DFT results

the reaction NiCl2* → NiCl* + Cl* on Al/Ni-terminated NiAl(110) precovered with 12.8 Al per nm² (0.94 nm² cell) was studied in RPBE//rev-vdW-DF2 (remark: it may split as it lands), where its Ea from the adsorbed reactant equals 0.68 eV. Within rev-vdW-DF2, the conversion of adsorbed CH3CH(CH3)OH to adsorbed CH3CH(CH3)O plus adsorbed hydrogen on Ir(111) covered beforehand by 1.9 hfac per nm² (1.61 nm² cell, hfac: hexafluoroacetylacetonate) (remark: this method missed its lab check on clean surfaces' barriers) is found to have an Ea from the adsorbed reactant of 0.87 eV. the splitting of adsorbed SiBrCl2 into adsorbed SiBrCl and one chlorine adatom on the silicon-terminated (210) face of HfSi (axis lengths b < c < a) was studied in rev-vdW-DF2 (remark: this method missed its lab check), where its Ea from the adsorbed reactant equals 0.10 eV. H2* → 2 H* on Cp-precovered Mo(321) (2.4 Cp/nm²) (1.67 nm² cell) was studied in RPBE//rev-vdW-DF2 (remark: the layer has a lower arrangement that the search missed), where its Ea from the adsorbed reactant equals 0.16 eV, its reverse activation barrier from the separately adsorbed products equals 1.02 eV and its ETS relative to the gas-phase reactant equals -0.05 eV. Within rev-vdW-DF2, CH3CH(CH3)OH* decomposition to CH3CH(CH2)OH* + H* over Rh(111) in the presence of coadsorbed ethylcyclopentadienyl (EtCp) at 1.9 nm⁻² (1.57 nm² cell) (remark: this method missed its lab check on clean surfaces' barriers) is found to have an Ea from the adsorbed reactant of 0.78 eV. Within rev-vdW-DF2, the surface step SiHOC(CH3)(CHC(CH3)(O))* → SiOC(CH3)(CHC(CH3)(O))* + H* on the Co/Si-terminated CoSi2(110) surface (remark: this method missed its lab check) is found to have an Ea from the adsorbed reactant of 0.49 eV. the formation of Al(N(CH3)2)2* and acac* from (acac)Al(N(CH3)2)2* on RuAl(110) terminated by both Al and Ru atoms (acac: acetylacetonate) was studied in RPBE//rev-vdW-DF2 (remark: the reactant is unbound in this method, so this means little), where its Ea from the adsorbed reactant equals 0.49 eV. the reaction NH3* → NH2* + H* on Ru(10-15) precovered with 2.2 TMM per nm² (1.35 nm² cell, tmm: trimethylenemethane) was studied in rev-vdW-DF2 (remark: this method missed its lab check on clean surfaces' barriers; the layer rearranges into a lower form than its reference; the layer has a lower arrangement that the search missed; counts from the reactant's rearranged layer; the top may be too high, as its layer is in a higher form than the reactant's; the search may have missed a lower arrangement of the layer), where its Ea from the adsorbed reactant equals 0.92 eV. Within r2SCAN+rVV10//rev-vdW-DF2, the reaction Cu(C2H5)* → Cu* + C2H5* on Al/Cu-terminated θ-CuAl2(101) (remark: the same calculation in rev-vdW-DF2 missed its lab check) is found to have an Ea from the adsorbed reactant of 0.06 eV. Within rev-vdW-DF2, the splitting of surface-bound SiClF into surface-bound SiCl and one fluorine adatom on the molybdenum/silicon-terminated (110) face of tetragonal MoSi2 (remark: this method missed its lab check) is found to have an Ea from the adsorbed reactant of 0.91 eV. Within optB88-vdW//rev-vdW-DF2, the decomposition of CHCHNH2* into CHCHNH* and H* over Ni/Si-terminated NiSi(010) (lattice constants ordered b < a < c) (remark: the same calculation in rev-vdW-DF2 missed its lab check) is found to have an Ea from the adsorbed reactant of 0.56 eV. the reaction Si2H6* → 2 SiH3* on Si-terminated PtSi(011) (axes b < a < c) precovered with 3.8 CH2CHCH2 per nm² (1.58 nm² cell) was studied in r2SCAN+rVV10//rev-vdW-DF2 (remark: the same calculation in rev-vdW-DF2 missed its lab check on clean surfaces' barriers; the barrier may be too high, as the path starts above the reactants' lowest state), where its Ea from the adsorbed reactant equals 1.27 eV, its reverse activation barrier from the separately adsorbed products equals 2.04 eV, its ETS relative to the gas-phase reactant equals 0.89 eV and its ΔEa,app (covered − clean), with gas-phase reference states equals 0.78 eV.